[r²SCAN+U] Cr1 F5 K3 O1 (space group P-1): ΔH_f = -2.8 eV atom⁻¹
[r2SCAN meta-GGA] β-YPS (space group C2/m): ΔH_f = -3.5 eV atom⁻¹
[DD-r²SCANH] aluminium orthophosphate (AlPO4) (space group C2): E_g^dir − E_g (DD-r2SCANH) = 0.00 eV
[r2SCAN meta-GGA] Cu2 O3 Zn1 (space group I-4m2): crystal density = 5.98 g/cm3, atomization energy per atom = 3.98 eV atom⁻¹
[r2SCAN meta-GGA] Ag1 Br4 Rb1 Zn1 (space group I-4): ΔH_f = -1.1 eV atom⁻¹
[r2SCAN meta-GGA] Cu1 Er1 Si1 (space group P63/mmc) (remark: 4f moments left out): net spin moment = 0.0 Bohr magnetons per atom
[r2SCAN meta-GGA] PbCr2Se4 (space group P2/m): crystal density = 6.15 g/cm3, atomization energy per atom = 3.59 eV atom⁻¹, density of states at the Fermi energy = 0.015 per eV per atom
[r²SCAN+U] alpha-NaMnO2 (space group C2/m): net spin moment = 0.0 Bohr magnetons per atom